[r2SCAN+rVV10] C4H3BF2LiNO4 [Pnma]: number of electrons in occupied 2p states per N atom = 3.6, nitrogen 2p band centre (filled states only, valence band top at zero) = -1.90 eV, number of electrons in occupied 1s states per H atom = 0.6, hydrogen 1s band centre (filled states only, valence band top at zero) = -3.93 eV, number of electrons in occupied 2p states per F atom = 5.5, fluorine 2p band centre (filled states only, valence band top at zero) = -3.57 eV